Crystal  System  Theory  Remark  Result
Pt4/Mo(110)  lowest form found, unreacted with the surface  r²SCAN+rVV10  this method missed its lab check  energy gain per atom on clustering of isolated adatoms (positive if clustering is favorable) 0.15 eV; adatom detachment energy (one atom, final state an isolated adatom) 0.27 eV; formation energy per metal atom (reference: bulk metal) -0.71 eV; E_b = (E_slab + n E_atom − E_cluster/slab)/n 6.82 eV; splitting energy into 2-atom + 2-atom adsorbed clusters 0.46 eV
Ag_6 adsorbed on the (2×2) O(hcp)/Ru(0001) surface at 0.25 ML O coverage  lowest form found, unreacted with the surface  PBEsol  the same calculation in r2SCAN+rVV10 missed its lab check; a larger cell may hold a lower, longer shape  energy gain per atom on clustering of isolated adatoms (positive if clustering is favorable) 0.17 eV; adatom detachment energy (one atom, final state an isolated adatom) 0.17 eV; formation energy per metal atom (reference: bulk metal) 0.40 eV; E_b = (E_slab + n E_atom − E_cluster/slab)/n 2.69 eV; splitting energy into 4-atom + 2-atom adsorbed clusters 0.26 eV; splitting energy into 3-atom + 3-atom adsorbed clusters -0.08 eV
Cu_3 cluster on a 1T-HfS2 monolayer  lowest form found, unreacted with the surface  PBEsol  the same calculation in r2SCAN+rVV10 missed its lab check  energy gain per atom on clustering of isolated adatoms (positive if clustering is favorable) -0.52 eV; adatom detachment energy (one atom, final state an isolated adatom) -0.83 eV; formation energy per metal atom (reference: bulk metal) 1.31 eV; E_b = (E_slab + n E_atom − E_cluster/slab)/n 2.76 eV
a 4-atom Cu cluster on Co(0001)  lowest form found, unreacted with the surface  r²SCAN+rVV10  this method missed its lab check  energy gain per atom on clustering of isolated adatoms (positive if clustering is favorable) 0.29 eV; adatom detachment energy (one atom, final state an isolated adatom) 0.43 eV; formation energy per metal atom (reference: bulk metal) 0.47 eV; E_b = (E_slab + n E_atom − E_cluster/slab)/n 3.66 eV; splitting energy into 2-atom + 2-atom adsorbed clusters 0.70 eV
cluster of 4 Mg atoms on a WSe2 monolayer  lowest form found, unreacted with the surface  r²SCAN+rVV10  this method missed its lab check  energy gain per atom on clustering of isolated adatoms (positive if clustering is favorable) 0.39 eV; formation energy per metal atom (reference: bulk metal) 1.16 eV; E_b = (E_slab + n E_atom − E_cluster/slab)/n 0.65 eV; splitting energy into 2-atom + 2-atom adsorbed clusters 0.84 eV
a 4-atom Ru cluster on β-Si3N4(10-10) with 4.5 NH2 and 4.5 NH per nm²  lowest form found, unreacted with the surface  r²SCAN+rVV10  this method missed its lab check; may include a change of the surface itself; rests on an intact structure that is metastable against reacting with the surface  energy gain per atom on clustering of isolated adatoms (positive if clustering is favorable) 2.10 eV; adatom detachment energy (one atom, final state an isolated adatom) 3.40 eV
3-atom Rh cluster on bare Si0.5Ge0.5(100), with buckled dimers (p(2×2))  lowest form found, including any reaction with the surface  r²SCAN+rVV10  this method missed its lab check; an atom lies within the surface; may include a change of the surface itself; it reacts with the surface, and a lower structure may well be missing  energy gain per atom on clustering of isolated adatoms (positive if clustering is favorable) 0.70 eV
6-atom manganese nucleus on the clean GaN(10-10) surface  lowest form found, unreacted with the surface  rev-vdW-DF2  the same calculation in r2SCAN+rVV10 missed its lab check; a larger cell may hold a lower, longer shape; the flat form isn't level  energy gain per atom on clustering of isolated adatoms (positive if clustering is favorable) 0.46 eV; adatom detachment energy (one atom, final state an isolated adatom) 0.30 eV; E_b = (E_slab + n E_atom − E_cluster/slab)/n 2.79 eV; splitting energy into 4-atom + 2-atom adsorbed clusters 0.86 eV; splitting energy into 3-atom + 3-atom adsorbed clusters 1.69 eV